Q: What does rev-vdW-DF2 give for the elementary step Al(CH₃)₃* + ScCl₃* → Al(CH₃)₃Cl* + ScCl₂* on Al/Sc-terminated Al₃Sc(111) (remark: this method puts whole depositions too far uphill; an adsorbate has partly split)?
A: The reaction energy (each species adsorbed separately) is 1.05 eV.

Task: estimate the rev-vdW-DF2//r²SCAN+rVV10 result for the reaction [C3H7O]* + HfCl4 → Cl* + [C3H7O]HfCl3 at a full inhibitor layer of isopropanol (bound by iPrOH → C3H7O* + ½ H2; 4.0 per nm²) on clean (110) facet of W (1.48 nm² surface unit cell) (remark: not checked against measurements; the separated products may be too high).
Answer: reaction energy (from the separated reactants to the separated products) -0.31 eV

Q: What does RPBE//rev-vdW-DF2 give for the reaction CH2CHCHCHO* + O* → CH2CHCHCO* + OH* on Rh(111) (remark: not checked against measurements)?
A: The reaction energy (each species adsorbed separately) is 0.06 eV.

Task: estimate the r²SCAN on r²SCAN+rVV10 geometries result for the reaction Si-N + H2S → Si-SH + H-N of one molecule with one Si-N bond in amorphous Si3N4 (at one 1.78 Å bond picked for a low transition state, with the attacked Si bonded to 4 N, and the leaving N to 3 Si at angles of 108° and 112° to the bond) (remark: the same calculation in r2SCAN+rVV10 missed its lab check on reaction energies; a learned potential made the glass; other bonds change too; the molecule splits at another bond first; the attacked bond doesn't fully break).
Answer: reaction energy (from the free gas and the empty glass, negative if favourable) 2.79 eV

Task: estimate the r²SCAN on r²SCAN+rVV10 geometries result for the reaction Si-O + H2O → Si-OH + H-O of one molecule with one Si-O bond in Y₂Si₂O₇ in the amorphous state (for cleavage of an individual 1.62 Å Si–O bond chosen for a low-lying transition state, target Si bearing 4 O, departing O shared by 1 Si and 2 Y at 94° and 126° to that bond) (remark: the same calculation in r2SCAN+rVV10 missed its lab check on reaction energies; a learned potential made the glass; other bonds change too; the search is unsure in glasses with a metal; the attacked bond doesn't fully break).
Answer: reaction energy (from the free gas and the empty glass, negative if favourable) 0.37 eV

Q: What does rev-vdW-DF2 give for the reaction CCHCHCHCC* + O* → CCCHCHCC* + OH* on Mo(111) (remark: not checked against measurements)?
A: The reaction energy (each species adsorbed separately) is 0.12 eV.

Q: What does HSE06-D3(BJ)//r²SCAN+rVV10 give for the etch step (*Si)SiH3 + *Ge-H → *Si + *Ge + SiH4(g) (SiH4 leaving, with a neighbour's H; once the site has reacted with 2 H2) on H-terminated Si₀.₅Ge₀.₅(100)-(2×1) with one H per dimer atom (starting coordination of the Si site: 3 H at 1.48, 1.48, 1.49 Å + 1 Si at 2.35 Å, scissile bond 2.35 Å, A_cell = 1.22 nm²) (remark: not checked against measurements; may include the relief of strain in an etched pit; one random arrangement of the alloy)?
A: The reaction energy (to the adsorbed products, before desorption) is 1.28 eV.

Task: estimate the optB88-vdW//r²SCAN+rVV10 result for the reaction Ru(dmbd)(CO)3 → Ru(dmbd)(CO)2* + CO (Ru(dmbd)(CO)3 = tricarbonyl(2,3-dimethylbutadiene)ruthenium) on model SiOCH: methylated a-SiO₂, 2.8 Si-CH₃ nm⁻², 1.4 OH nm⁻² (1.45 nm² surface unit cell) (remark: not checked against measurements; one patch of a glass that a learned potential made; the slab may have a lower form).
Answer: reaction energy (from the separated reactants to the adsorbed products) 0.43 eV, reaction energy (from the separated reactants to the separated products) 0.87 eV and desorption energy of the gaseous product 0.44 eV

Task: estimate the RPBE//rev-vdW-DF2 result for CH₂OH(ads) → CH₂(ads) + OH(ads) on mixed-terminated (Al/Rh) RhAl(110) (remark: not checked against measurements).
Answer: reaction energy (each species adsorbed separately) -0.21 eV

Q: What does rev-vdW-DF2 give for the surface step AlH(acac)* → AlH* + acac* on the Ir(111) surface (acac: acetylacetonate) (remark: this method puts whole depositions too far uphill)?
A: The reaction energy (each species adsorbed separately) is 1.58 eV.

Task: estimate the RPBE//rev-vdW-DF2 result for C₂H₅* dissociation to C₂H₄* + H* at the (0001) surface of ruthenium (remark: not checked against measurements).
Answer: reaction energy (each species adsorbed separately) -0.21 eV

Q: What does HSE06-D3(BJ)//r²SCAN+rVV10 with a ωB97M-V cluster correction give for the reaction PH2* + H* → PH* + H2(g) (elimination from an adsorbed fragment; the group's H leaves with the other site's H, and its P atom bonds to that site) at two neighbouring atoms of a step's edge (Si-PH2 and Si-H) on otherwise H-covered Si(001)-2×1 with unrebonded SB steps (4.73 nm² cell) (remark: not checked against measurements)?
A: The reaction energy (to the separated products) is 1.29 eV, the reaction energy (to the adsorbed products, before desorption) is 1.21 eV and the desorption energy of the gaseous product is 0.08 eV.

Q: What does rev-vdW-DF2 give for Ta(N(CH₃)₂)4* → Ta(N(CH₃)₂)3* + N(CH₃)₂* on the Si-terminated TaSi₂(101̄2) surface (remark: this method puts whole depositions too far uphill)?
A: The reaction energy (each species adsorbed separately) is -1.77 eV.

Task: estimate the HSE06-D3(BJ)//r²SCAN+rVV10 result for the reaction [C2H5O]* + HfCp(NMe2)3 → NMe2* + [C2H5O]Hf(C5H5)(NMe2)2 (HfCp(NMe2)3 = (cyclopentadienyl)tris(dimethylamido)hafnium) at a full inhibitor layer of ethanol (bound by EtOH + OH* → C2H5O* + H2O; 5.9 per nm²) on amorphous HfO₂ surface with an OH density of 6.7 nm⁻² (1.19 nm² surface unit cell) (remark: not checked against measurements; in the adsorbed product the ligand only bridges to the surface; one patch of a glass that a learned potential made).
Answer: reaction energy (from the separated reactants to the adsorbed products) 2.02 eV

Task: estimate the optB88-vdW//rev-vdW-DF2 result for the scission of surface-bound PH into adsorbed H and P on the Si-terminated (011) plane of PtSi (Miller indices referred to axes with b < a < c) (remark: not checked against measurements).
Answer: reaction energy (each species adsorbed separately) -0.26 eV

Task: estimate the r²SCAN+rVV10 result for the reaction Si-N + H2O → Si-OH + H-N of one molecule with one Si-N bond in Si₄₄N₆₂H₂₆ model of a-SiN:H with 20% hydrogen content (attack on Si bonded to 4 N, cleaving one typical 1.76 Å bond to N that links 3 Si, at 120° and 122° to that bond) (remark: this method missed its lab check on reaction energies; the glass is a bond-switching model; other bonds change too; the attacked bond doesn't fully break).
Answer: reaction energy (from the free gas and the empty glass, negative if favourable) 1.34 eV

Q: What does r²SCAN+rVV10 give for the reaction O-H* + HfCl4 → O-HfCl3* + HCl at a full inhibitor layer of (dimethylamino)trimethylsilane (bound by SiMe3(NMe2) + H* → SiC3H9* + C2H7N; 2.7 per nm²), less one molecule per cell, on amorphous MoO₃ with an OH density of 4.1 nm⁻², as a model of native Mo oxide (1.46 nm² surface unit cell) (remark: not checked against measurements; a surface atom is drawn up, over an unknown barrier; one patch of a glass that a learned potential made)?
A: The reaction energy (from the separated reactants to the adsorbed products) is -0.55 eV and the reaction energy (from the separated reactants to the separated products) is -0.21 eV.

Task: estimate the rev-vdW-DF2 result for the reaction Mo((CH3)3CN)2(CH3NCH2)(N(CH3)2)* → Mo((CH3)3CN)2(N(CH3)2)* + CH3NCH2* on Si-terminated hexagonal MoSi2(10-11) (remark: this method puts whole depositions too far uphill).
Answer: reaction energy (each species adsorbed separately) -1.21 eV

Task: estimate the rev-vdW-DF2//r²SCAN+rVV10 result for the reaction 2 P (top layer) → P2(g) + a dimer vacancy (desorption of a group V dimer) at the two atoms of one dimer (bare P and bare P) on bare Si(001)-(2×1) surface, biaxial strain −3.0% (surface cell area 2.22 nm²) (remark: not checked against measurements).
Answer: reaction energy (to the separated products) 4.04 eV

Task: estimate the r²SCAN+rVV10 result for the reaction MoO2Cl* → MoO2* + Cl* (further dissociation; following MoO2Cl2 → MoO2Cl* + Cl*; the grafted Mo is bonded to two O of the surface) on wurtzite-structured ZnO(101̄0) with no adsorbates (surface cell area 1.34 nm²) (remark: not checked against measurements).
Answer: reaction energy 0.31 eV and reaction energy (to the product, at the best site found) -0.61 eV

Q: What does rev-vdW-DF2 give for BHN(C(CH₃)(NCH₃))(CH₃)* → BN(C(CH₃)(NCH₃))(CH₃)* + H* on the Co(0001) surface (remark: not checked against measurements)?
A: The reaction energy (each species adsorbed separately) is -0.27 eV.